Simulation summary

Crystal  Symmetry  System  Method  Mean atomic volume [A^3/atom]
HfSnGe2O8  Cmm2  -1.2% biaxial strain in the (010) plane  SevenNet-l3i5 (machine-learned potential)  11.0
Zr2HfN3  P-3m1  -  PBE  12.0